Simulation summary

- anatase titanium dioxide (space group I4₁/amd), (1 1 0) slab, d_slab = 8.0 Å: DFT-PBEsol mean distance to the nearest neighbour 1.825 Å, distance between the film's outermost nuclei 6.991 Å, shortest distance between two atoms 1.780 Å